Computed values

| Compound | Symmetry | Method | Result |
|---|---|---|---|
| Ca3PdBi3 | C2/m, #12 | r2SCAN+rVV10 | Pd–Bi nearest-neighbor distance 2.76 Å; Ca–Pd nearest-neighbor distance 3.14 Å; Ca–Bi nearest-neighbor distance 3.19 Å |
| ScHf2ZrN4 | P2/m, #10 | DFT-r2SCAN | formation enthalpy -2.02 eV per atom |